Calculated properties

According to GFN1-xTB (tight binding), HfZr₃S₂Se₆ [#6] (+1.5% uniaxial deformation along [010]) (remark: doubtful: it relaxed to a cell whose proportions differ from the given one's by over 8%) has an energy relative to the unstrained cell of 1.146 meV/atom and a uniaxial stress, positive in tension of 1.002 GPa.
At the rev-vdW-DF2 level, PbSiCSn [#25] (-1% uniaxial deformation along [010]) (remark: doubtful) shows an energy relative to the unstrained cell of 0.671 meV/atom.
According to EAM (force field), Ni2Cu3 [C2/m] (-1.5% biaxial strain in the (001) plane) has an energy relative to the unstrained cell of 3.758 meV/atom and a mean in-plane stress, positive in tension of -3.562 GPa.
According to SevenNet-0 (machine-learned potential), tetragonal lead(II) titanate (-1.5% uniaxial deformation along [001]) has an energy relative to the unstrained cell of 0.217 meV/atom and a uniaxial stress, positive in tension of -0.307 GPa.
According to GFN1-xTB (tight binding), TiO2(B) [C2/m] (+1.2% uniaxial strain along [001]) has an energy relative to the unstrained cell of 0.902 meV/atom and a uniaxial stress, positive in tension of 2.216 GPa.
At the PET-OMat-S (machine-learned potential) level, intermetallic Co₄FePt₃ [#139] (+3% biaxial strain in (001), no Poisson relaxation) shows an energy relative to the unstrained cell of 28.63 meV/atom and a mean in-plane stress, positive in tension of 11.17 GPa.
According to HSE06, Cd₃Hg₂S₂Te₃ [#8] (biaxial ε_∥ = +3%, (001) plane) (remark: doubtful: it includes the strain energy of another functional's geometry) has an energy relative to the unstrained cell of -6.892 meV/atom.
At the PET-OMat-S (machine-learned potential) level, Cd₂SeTe [#160] (biaxial ε_∥ = -1.5%, (0001) plane) shows an energy relative to the unstrained cell of 3.351 meV/atom and a mean in-plane stress, positive in tension of -1.079 GPa.
According to PET-OMat-S (machine-learned potential), PdNiGeSi [Pmn21] (+1% biaxial strain in the (100) plane, other dimensions held) has an energy relative to the unstrained cell of 2.597 meV/atom and a mean in-plane stress, positive in tension of 2.826 GPa.
According to PET-OMAD-S (machine-learned potential), Pb₄SnSe₅ (lead tin selenide) [#139] (biaxial ε_∥ = +1%, (001) plane) has an energy relative to the unstrained cell of 2.278 meV/atom and a mean in-plane stress, positive in tension of 1.266 GPa.
At the PET-OMat-S (machine-learned potential) level, Pb₂HfZrO₆ (lead hafnium zirconium oxide) [#99] (+2% biaxial strain in (100), no Poisson relaxation) shows an energy relative to the unstrained cell of 9.546 meV/atom and a mean in-plane stress, positive in tension of 4.815 GPa.
At the PBEsol level, Al2TaNbO8 [Cm] (-4.5% uniaxial strain along [010], other dimensions held) shows an energy relative to the unstrained cell of 30.05 meV/atom and a uniaxial stress, positive in tension of -18.31 GPa.
At the rigid-ion Morse (force field) level, SnGeSi₄O₁₂ [#5] (biaxial ε_∥ = +2%, (001) plane) shows an energy relative to the unstrained cell of 2.677 meV/atom and a mean in-plane stress, positive in tension of 1.463 GPa.
According to GFN1-xTB (tight binding), Sn₂GeSi [#160] (+2.4% uniaxial deformation along [112̄0]) has an energy relative to the unstrained cell of 0.625 meV/atom and a uniaxial stress, positive in tension of 0.461 GPa.
According to rigid-ion Morse (force field), Ba₂TiSnO₆ (barium titanium tin oxide) [#123] (biaxial ε_∥ = -1%, (110) plane) has an energy relative to the unstrained cell of 2.806 meV/atom and a mean in-plane stress, positive in tension of -3.397 GPa.
According to GFN1-xTB (tight binding), HfZrTi₂Se₈ (hafnium zirconium titanium selenide) [#25] (biaxial ε_∥ = +2%, (001) plane) has an energy relative to the unstrained cell of 8.820 meV/atom and a mean in-plane stress, positive in tension of 2.850 GPa.